Simulation summary

RuFeTiGe (F4̄3m, cubic) by r2SCAN -> nearest neighbours (Fe–Ge) 2.56 Å, nearest neighbours (Ti–Fe) 2.56 Å, nearest neighbours (Ti–Ru) 2.56 Å
Ga₈Ni₃Sr₃ (Immm, orthorhombic) by r2SCAN -> nearest neighbours (Ni–Ga) 2.40 Å, nearest neighbours (Sr–Ni) 3.08 Å, nearest neighbours (Sr–Ga) 3.14 Å
Ga₂RhTa (P4/mmm, tetragonal) by r2SCAN -> nearest neighbours (Rh–Ga) 2.58 Å, nearest neighbours (Ta–Ga) 2.82 Å
SnMnCuSe₄ (Imma, orthorhombic) by r2SCAN -> nearest neighbours (Cu–Se) 2.39 Å, nearest neighbours (Mn–Se) 2.60 Å, nearest neighbours (Sn–Se) 2.69 Å
C14H15NO5S (Cc) by r2SCAN+rVV10 -> nearest neighbours (H–N) 1.01 Å, nearest neighbours (C–H) 1.08 Å, nearest neighbours (C–O) 1.23 Å, nearest neighbours (C–C) 1.37 Å, nearest neighbours (O–S) 1.43 Å
Al₃PtHf₂ (R3̄m, rhombohedral) by r2SCAN -> nearest neighbours (Pt–Al) 2.59 Å, nearest neighbours (Hf–Al) 3.02 Å
Ni₆MgGe₆ (P6/mmm, hexagonal) by r2SCAN -> nearest neighbours (Ni–Ge) 2.43 Å, nearest neighbours (Ge–Ge) 2.50 Å, nearest neighbours (Mg–Ge) 2.65 Å
AuCuO₂ (C2/m, monoclinic) by r2SCAN -> nearest neighbours (Cu–O) 1.86 Å, nearest neighbours (Au–O) 2.00 Å
AlIrTh (P6̄2m, hexagonal) by r2SCAN -> nearest neighbours (Ir–Al) 2.64 Å, nearest neighbours (Th–Ir) 2.99 Å
MnRb₂Br₂Cl₂ (Immm, orthorhombic) by r2SCAN+U+rVV10 -> nearest neighbours (Mn–Cl) 2.46 Å, nearest neighbours (Mn–Br) 2.77 Å, nearest neighbours (Rb–Cl) 3.17 Å
Y3Mg3Rh2Ag (P-62m) by r2SCAN -> nearest neighbours (Mg–Ag) 2.75 Å, nearest neighbours (Mg–Rh) 2.83 Å, nearest neighbours (Y–Rh) 3.00 Å
Mg3Ga3Al (C2/m) by r2SCAN -> nearest neighbours (Ga–Ga) 2.46 Å, nearest neighbours (Ga–Al) 2.52 Å, nearest neighbours (Mg–Ga) 2.80 Å
ZrU₃Na₄N₈ (R3̄m, rhombohedral) by r2SCAN -> nearest neighbours (U–N) 2.24 Å, nearest neighbours (Zr–N) 2.26 Å, nearest neighbours (Na–N) 2.65 Å
AuPI₃ (P1̄, triclinic) by r2SCAN+rVV10 -> nearest neighbours (P–P) 2.18 Å, nearest neighbours (Au–P) 2.36 Å, nearest neighbours (P–I) 2.67 Å, nearest neighbours (Au–I) 2.73 Å, nearest neighbours (I–I) 2.85 Å
MnSrCl₆ (C2/c, monoclinic) by r2SCAN+U+rVV10 -> nearest neighbours (Mn–Cl) 2.27 Å, nearest neighbours (Sr–Cl) 2.97 Å
Ga₃Cu₃SiSe₈ (P4̄, tetragonal) by r2SCAN -> nearest neighbours (Si–Se) 2.30 Å, nearest neighbours (Cu–Se) 2.41 Å, nearest neighbours (Ga–Se) 2.42 Å
LaPtP (P63/mmc) by r2SCAN -> nearest neighbours (Pt–P) 2.44 Å, nearest neighbours (La–Pt) 3.19 Å
Zn₅MnHf₆ (Immm, orthorhombic) by r2SCAN -> nearest neighbours (Hf–Mn) 2.74 Å, nearest neighbours (Hf–Zn) 2.79 Å
Bi₃Pd₁₂Mg (P4/mmm, tetragonal) by r2SCAN -> nearest neighbours (Mg–Pd) 2.79 Å, nearest neighbours (Pd–Pd) 2.79 Å, nearest neighbours (Pd–Bi) 2.81 Å
Cu₂Mn₃SnP₆O₂₄ (P1, triclinic) by r2SCAN+U -> nearest neighbours (P–O) 1.48 Å, nearest neighbours (Mn–O) 1.84 Å, nearest neighbours (Cu–O) 1.96 Å, nearest neighbours (Sn–O) 1.97 Å
Ga₃CuPt₄Ca₂ (P4̄m2, tetragonal) by r2SCAN -> nearest neighbours (Pt–Ga) 2.45 Å, nearest neighbours (Pt–Cu) 2.54 Å, nearest neighbours (Ca–Pt) 3.11 Å
U₃ThCs₂O₁₂ (R3̄m, rhombohedral) by r2SCAN -> nearest neighbours (U–O) 2.01 Å, nearest neighbours (Th–O) 2.31 Å, nearest neighbours (Cs–O) 3.50 Å
Al₂Au₂MgSc (P3̄m1, trigonal) by r2SCAN -> nearest neighbours (Au–Al) 2.57 Å, nearest neighbours (Mg–Al) 2.99 Å, nearest neighbours (Sc–Au) 2.99 Å
PtV₈Ta₃ (R3m, rhombohedral) by r2SCAN -> nearest neighbours (V–V) 2.45 Å, nearest neighbours (Ta–V) 2.90 Å, nearest neighbours (V–Pt) 2.90 Å